Calculations on CuNi (P-6m2) with DFT (PBE) yield a ⟨vF⟩ of 3.303 10⁵ m/s.
Calculations on L12 Ni3Ge (Pm-3m) with DFT (PBE) yield a ⟨vF⟩ of 1.592 10⁵ m/s, a direction-averaged Drude plasma frequency of 1.711 eV and an orientation-averaged ρλ product of 26.52 10⁻¹⁶ Ω m².
Calculations on rock-salt CdTe (Fm-3m) (+1% biaxial strain in the (001) plane, other dimensions held) with DFT (PBE) yield a ⟨vF⟩ of 4.789 10⁵ m/s, an energy difference ΔE with respect to the unstrained lattice of 1.971 meV/atom and an average in-plane stress (σxx + σyy)/2 (tensile > 0) of 1.038 GPa.
With DFT-LDA, we obtain for MoC (P63/mmc) (remark: doubtful) a ⟨vF⟩ of 3.686 10⁵ m/s.
With DFT (PBE), we obtain for TaN (P63/mmc) (remark: doubtful) a ⟨vF⟩ of 4.292 10⁵ m/s.
With DFT (PBEsol), we obtain for PtAg (P63/mmc) (on the lattice of CoAg) a ⟨vF⟩ of 9.114 10⁵ m/s.
Calculations on ZnSnS2 (P4mm) with rev-vdW-DF2 yield a ⟨vF⟩ of 4.355 10⁵ m/s.
Calculations on Pt2ZnAg (P4/mmm) (-3% biaxial strain in the (001) plane, other dimensions held) with DFT (PBE) (remark: doubtful) yield a ⟨vF⟩ of 5.303 10⁵ m/s.
Calculations on InBSb2 (R3m) with DFT (PBEsol) (remark: doubtful) yield a ⟨vF⟩ of 4.688 10⁵ m/s.
Calculations on L12 NaPb3 with vdW-DF-cx (remark: doubtful) yield a ⟨vF⟩ of 5.933 10⁵ m/s.
With WC, we obtain for W2MnFe (P4/mmm) (remark: doubtful) a ⟨vF⟩ of 2.442 10⁵ m/s.
Calculations on CoAuAg2 (Pmm2) with DFT-LDA (remark: doubtful) yield a ⟨vF⟩ of 2.434 10⁵ m/s.